DFT results

Within r2SCAN+U, K2NiF4-type Sr2MnO4 is found to have an electron eff. mass (ab plane) of 0.29 m₀.
AcCoH6 (R-3m) was studied in DFT (r2SCAN), where its electron eff. mass (ab plane) equals 0.66 m₀ and its electron effective mass along the c axis equals 0.74 m₀.
Y6NiRu5 (Immm) was studied in DFT (r2SCAN), where its Y 4d contribution to N(EF) in states per eV per Y atom equals 0.38, its Ni 3d contribution to N(EF) in states per eV per Ni atom equals 0.38 and its Ru 4d contribution to N(EF) in states per eV per Ru atom equals 0.47.
MgIr5Al4 (P4/mmm, no. 123) was studied in DFT (r2SCAN), where its real part of the dielectric function at 633 nm equals 1.3 and its imaginary dielectric function ε2(633 nm) equals 15.
C2H18MnN2O12S2 (P-1, no. 2) was studied in r2SCAN+U+rVV10, where its main component Vzz of the EFG tensor at N equals 2.67 ×10²¹ V/m², its N-site field-gradient asymmetry parameter equals 0.29, its absolute value of the nuclear quadrupole coupling constant of nitrogen equals 1.32 MHz, its highest N NQR frequency equals 1.09 MHz, its main component Vzz of the EFG tensor at Mn equals -1.23 ×10²¹ V/m² and its Mn-site field-gradient asymmetry parameter equals 0.93.
Within r2SCAN+rVV10, Sr3GdSb3 (Cc, no. 9) is found to have an occupied Sb 5p band centre relative to the VBM of -1.66 eV.
SrPt5Al2 (Immm, no. 71) was studied in DFT (r2SCAN), where its Fermi-level density of states g(EF) in the presence of SOC equals 0.31 per eV per atom.
Within DFT (r2SCAN), LiTi3Nb(PO4)6 (R3, no. 146) is found to have an E above hull of 9 meV per atom, a cohesive energy Ec of 5.89 eV/atom and a ρ of 2.95 g/cm3.
Within r2SCAN shifted to the HSE06 gap, Sr3SeF3 (R-3) is found to have an ordinary refractive index at 589 nm of 2.26 and a refractive index along the c axis at 589 nm of 0.70.
RuIr5B4 (C2/m, no. 12) was studied in DFT (r2SCAN), where its stiffness matrix element C44 equals 122 GPa, its stiffness matrix element C55 equals 114 GPa, its stiffness matrix element C66 equals 184 GPa, its stiffness matrix element C15 equals 98.5 GPa, its stiffness matrix element C25 equals 6.8 GPa and its stiffness matrix element C35 equals -82.3 GPa.
ZnCoFe4O8 (F-43m, no. 216) was studied in r2SCAN+U shifted to the HSE06 gap, where its long-wavelength index of refraction equals 2.19, its high-frequency dielectric constant equals 4.79, its refractive index n (λ = 589 nm) equals 2.30, its photon energy at which the direct absorption coefficient reaches 1 μm⁻¹ equals 2.95 eV, its calculated absorption edge offset above Eg equals 1.07 eV and its photon energy at which the direct absorption coefficient reaches 10 μm⁻¹ equals 3.45 eV.
Within DFT (r2SCAN), SrZnF4 (I4_1/a, no. 88) is found to have a K/μ of 3.31, a longitudinal speed of sound of 4.59 km/s, a transverse elastic wave velocity vt of 2.13 km/s, a Debye-averaged speed of sound of 2.40 km/s, a Debye temperature (ΘD) of 294 K and a κph,min of 0.83 W/mK.
Within DFT (r2SCAN), NiPtP (P2_1/m, no. 11) is found to have a volume-specific absorption cross-section σ_abs/V of a small sphere in H₂O (400–700 nm) of 14 μm²/μm³ and a volume-specific absorption cross-section σ_abs/V of a small sphere in H₂O (700–1350 nm) of 5.4 μm²/μm³.
Within DFT (r2SCAN), V12WSi3 (Pmmm) is found to have a Fermi-level density of states g(EF) in the presence of SOC of 0.94 per eV per atom and an E_coh with spin-orbit coupling of 5.20 eV/atom.
Within DFT (r2SCAN), Tm6Ni2Ga (Immm, no. 71) is found to have a bare intraband plasma frequency ħω_p of 1.81 eV, a smallest principal value of unscreened ħω_p of 1.62 eV, a lowest plasmon energy of 13.96 eV, a quasi-static Q_LSPR (−ε1/ε2) at 633 nm of 0.16, a solar absorptance αs (opaque) of 42 % and a daylight transmittance of a 10 nm film of 26 %.
Within r2SCAN+rVV10, C10H10Cl2N2O4 (P2_1/c, no. 14) is found to have an enthalpy of formation of -0.40 eV/atom.